Calculated properties

At the r2SCAN meta-GGA level, a substitutional sodium impurity at the aluminum site in alpha-alumina (q = -2) shows a nearest-neighbor Na–O distance (3 O atoms) of 2.03 Å, a longitudinal force constant Φ_L(Na–O) for the 3 O atoms nearest to Na of 7.5 eV/Å², a Na–O distance (4th to 6th nearest O atoms) of 2.21 Å and a Na–O stretching force constant for the 4th to 6th nearest O atoms of 2.4 eV/Å².
At the HSE06 hybrid DFT level, a substitutional sodium impurity at the tin site in rutile tin dioxide (q = -3) shows a nearest-neighbor Na–O distance (2 O atoms) of 2.17 Å, a longitudinal force constant Φ_L(Na–O) for the 2 O atoms nearest to Na of 3.4 eV/Å², a Na–O distance (3rd to 6th nearest O atoms) of 2.24 Å and a radial force constant per pair for the 3rd to 6th shortest Na–O distances of 2.2 eV/Å².